Computed values

BaCu3Al2 (Cmcm)
functional: r2SCAN
bare plasma frequency ωpl: 3.35 eV
rms electron group velocity at EF: 4.27 ×10⁵ m/s
λ × ρ0: 20.5 ×10⁻¹⁶ Ω m²
lowest plasma frequency ωp: 2.85 eV
ωp,max: 3.93 eV
electrical resistivity times electron mean free path (ρ·λ) for transport along the best axis: 16.1 ×10⁻¹⁶ Ω m²

Pd3K3As2 (R-3m)
functional: r2SCAN+rVV10
bare plasma frequency ωpl: 2.11 eV
rms electron group velocity at EF: 3.23 ×10⁵ m/s
λ × ρ0: 37.8 ×10⁻¹⁶ Ω m²
lowest plasma frequency ωp: 2.07 eV
ωp,max: 2.17 eV
electrical resistivity times electron mean free path (ρ·λ) for transport along the best axis: 33.0 ×10⁻¹⁶ Ω m²

Ga4Zn2Sc3 (C2/m)
functional: r2SCAN
bare plasma frequency ωpl: 4.41 eV
rms electron group velocity at EF: 5.24 ×10⁵ m/s
λ × ρ0: 14.3 ×10⁻¹⁶ Ω m²
lowest plasma frequency ωp: 4.06 eV
ωp,max: 4.86 eV
electrical resistivity times electron mean free path (ρ·λ) for transport along the best axis: 12.3 ×10⁻¹⁶ Ω m²

InAg2MgBa (I-4m2)
functional: r2SCAN
bare plasma frequency ωpl: 4.77 eV
rms electron group velocity at EF: 6.64 ×10⁵ m/s
λ × ρ0: 15.5 ×10⁻¹⁶ Ω m²
lowest plasma frequency ωp: 3.65 eV
ωp,max: 5.24 eV
electrical resistivity times electron mean free path (ρ·λ) for transport along the best axis: 13.0 ×10⁻¹⁶ Ω m²

La3Rh4Sn13 (Pm-3n)
functional: r2SCAN
bare plasma frequency ωpl: 1.94 eV
rms electron group velocity at EF: 3.60 ×10⁵ m/s
λ × ρ0: 48.8 ×10⁻¹⁶ Ω m²

In4PbBi3 (I4/mcm)
functional: r2SCAN+rVV10
bare plasma frequency ωpl: 4.10 eV
rms electron group velocity at EF: 6.61 ×10⁵ m/s
λ × ρ0: 21.4 ×10⁻¹⁶ Ω m²
lowest plasma frequency ωp: 2.54 eV
ωp,max: 4.69 eV
electrical resistivity times electron mean free path (ρ·λ) for transport along the best axis: 16.7 ×10⁻¹⁶ Ω m²

AlPd3Li2 (P-3m1)
functional: r2SCAN
bare plasma frequency ωpl: 5.39 eV
rms electron group velocity at EF: 9.52 ×10⁵ m/s
λ × ρ0: 17.1 ×10⁻¹⁶ Ω m²
lowest plasma frequency ωp: 4.95 eV
ωp,max: 5.60 eV
electrical resistivity times electron mean free path (ρ·λ) for transport along the best axis: 16.2 ×10⁻¹⁶ Ω m²

AuTa2S4 (Imm2)
functional: r2SCAN
bare plasma frequency ωpl: 2.44 eV
rms electron group velocity at EF: 3.28 ×10⁵ m/s
λ × ρ0: 27.8 ×10⁻¹⁶ Ω m²
lowest plasma frequency ωp: 1.95 eV
ωp,max: 2.73 eV
electrical resistivity times electron mean free path (ρ·λ) for transport along the best axis: 22.6 ×10⁻¹⁶ Ω m²